Computed values

When the reaction Si-O + HBr → Si-Br + H-O of one molecule with one Si-O bond in p-OSG (SiCOH) with 2 CH3 per 3 Si (cell composition Si27C18O45H54) (site selected for a low-energy activated complex, Si–O distance 1.64 Å, first shell of 3 O and 1 C for the attacked Si and 2 Si for the leaving O, Si–O–Si = 133°) is calculated with transition-state theory on r²SCAN+rVV10 (remark: not checked against measurements; the glass is a bond-switching model; rough, as the saddle's unstable mode wasn't resolved; no tunnelling or back reaction), the log10 of the prefactor in s⁻¹ (including the zero-point term, 25 °C) is 10.8, the log10 of the rate constant in s⁻¹ (once the molecule is beside the bond, 400 °C) is 1.8, the log10 of the rate per bond in s⁻¹ (in equilibrium with the gas at 1 bar, 400 °C) is -2.4, the log10 of the prefactor in s⁻¹ (including the zero-point term, 400 °C) is 11.3, the log10 of the rate constant in s⁻¹ (once the molecule is beside the bond, 900 °C) is 6.0 and the log10 of the rate per bond in s⁻¹ (in equilibrium with the gas at 1 bar, 900 °C) is 0.8.
We ran transition-state theory on r²SCAN+rVV10 on the reaction Si-CH3 + HF → Si-F + CH4 of one molecule with one Si-CH3 bond in hydrogenated a-SiCN containing 39 atom % H (Si36N22C28H54 supercell) (one typical bond, r = 1.87 Å, θ(Si–C–X) = 107°/111°/115°, nearest neighbors of attacked Si: 2 N and 2 C, of leaving C: 3 H and 1 Si) (remark: not checked against measurements; the glass is a bond-switching model; no tunnelling or back reaction) and found that its log10 of the prefactor in s⁻¹ (including the zero-point term, 900 °C) is 13.4.